the Σ9(111)/(-1-15)[1-10] asymmetric tilt grain boundary of fcc gold was studied in PBEsol (remark: not checked against measurements; the work of separation may be too high; may depend on the cell's size), where its W_sep (work of separation) equals 1.83 J m-2. Within RPBE, the (11-23)[1-100] symmetric tilt grain boundary in hcp Zr (remark: not checked against measurements; a lower structure may exist; may depend on the cell's size; the boundary is a wide layer) is found to have a W_sep (work of separation) of 2.64 J m-2. the Σ51 (551)[1-10] symmetric tilt grain boundary in CsCl-type NiAl was studied in RPBE (remark: not checked against measurements; the cut leaves faces that lie above the crystal's plain ones; may depend on the cell's size), where its W_sep (work of separation) equals 2.27 J m-2. fcc-Cu(111)/Cl/fcc-Cu(111) with an interfacial Cl areal density of 7.5 nm⁻² (layers listed bottom to top, parallel close-packed rows, the two electrodes aligned) was studied in PBEsol (remark: the same calculation in r2SCAN missed its lab check; an idealized interface), where its smallest work of separation among the possible fracture planes equals 0.26 J m-2. the fcc Rh symmetric tilt GB (Σ = 25, GB plane (430), tilt axis [001]) was studied in r2SCAN (remark: not checked against measurements), where its W_sep (work of separation) equals 4.06 J m-2. fcc Ag Σ3 (55-1)/(117) [1-10] asymmetric tilt grain boundary was studied in PBEsol (remark: not checked against measurements; a lower structure may exist), where its W_sep (work of separation) equals 1.98 J m-2. the (101) twin boundary in monoclinic ZrO2 was studied in r2SCAN (remark: not checked against measurements; a lower structure may exist), where its W_sep (work of separation) equals 2.84 J m-2. Within PBEsol, the (320)[001] Σ13 symmetric tilt GB in CsCl-structured RuAl (remark: not checked against measurements; may depend on the cell's size) is found to have a W_sep (work of separation) of 3.74 J m-2. Within PBEsol, the twin boundary on (10-12) in WC-type MoP (remark: not checked against measurements) is found to have a W_sep (work of separation) of 4.18 J m-2. Within r2SCAN, the L1_2 Al3Sc(111)/C/L1_2 Al3Sc(111) junction with 8.1 C atoms/nm² (layers listed bottom to top, parallel close-packed rows, the two electrodes aligned) (remark: this method missed its lab check; an idealized interface; a lower structure may exist) is found to have a smallest work of separation among the possible fracture planes of 2.31 J m-2. the (433) TB in β-Sn was studied in RPBE (remark: not checked against measurements; a lower structure may exist; the work of separation may be too high; may not be converged; the cut leaves faces that lie above the crystal's plain ones; may depend on the cell's size; the boundary is a wide layer), where its W_sep (work of separation) equals 0.48 J m-2. the (22-41)[1-100] symmetric tilt grain boundary in AlB2-type TiB2 was studied in r2SCAN (remark: not checked against measurements), where its W_sep (work of separation) equals 5.51 J m-2.